First-principles data

## amorphous SiO₂ surface with OH at an areal density of 4.1 nm⁻², C atom (in C8H18MoN2; bonded to N and 3 C; C-N 1.44 Å, C-C 1.53 Å) of the adsorbed product of the step O-H* + O-Mo(NtBu)2(NMe2)* → (O)2Mo(NtBu)2* + HNMe2 (earlier: Mo(NtBu)2(NMe2)2 binds at O-H and loses NMe2 as HNMe2), θ = 0.69 nm⁻²
r2SCAN on r2SCAN+rVV10 geometries results
remark: one small patch, and a learned potential made the glass; the surface is metastable, as it has a lower form; the product may have lower forms
ground-state QTAIM charge of C: 0.43 e
Bader charge on C in the core-hole state, including the charge of the hole: -0.65 e
adsorbate Bader electron gain in the core-hole state (overstates charge transfer): 0.14

## Cr-substituted polar orthorhombic ZrO₂ with Cr on 18.8% of cation sites and 4.69% of the O sites vacant to compensate it, no applied stress, random alloy modelled by one Zr₂₆Cr₆O₆₁ SQS, single-domain, axis convention: 1 the longest axis, 3 parallel to P on the fluorite-referenced branch
HSE06 results
remark: not checked against measurements; the polar phase is strongly distorted
elastic constant C11: 234 GPa
elastic constant C22: 357 GPa
elastic constant C33: 329 GPa
elastic constant C23: 110 GPa
elastic constant C13: 59 GPa
elastic constant C12: 100 GPa

## a-HfO₂ slab with 6.7 surface OH per nm², RuO4 adsorbed, 1.19 nm² supercell, gas pressure 10 Pa
transition-state theory on HSE06-D3(BJ)//r2SCAN+rVV10 results
remark: not checked against measurements; a structure isn't fully relaxed; one patch of a glass that a learned potential made
log10 of the fractional coverage of physisorbed or chemisorbed intact molecules in equilibrium with the gas at 250 °C, not counting reactions: -5.3

## clean (001)-oriented C54 TiSi₂ surface, F atom (bonded to C, and to Ti of the surface) of intact adsorbed hexafluoroacetylacetone (enol), θ = 0.64 nm⁻²
PBEsol ΔSCF on r2SCAN+rVV10 geometries results
remark: not checked against measurements; the thin slab distorts; the surface is metastable, as it has a lower form
core-level F 1s binding-energy shift (relative to F bonded to C in gaseous Hhfac, 1.34 Å from its heavy neighbour, after adding the adsorbate-free surface's work function): -2.38 eV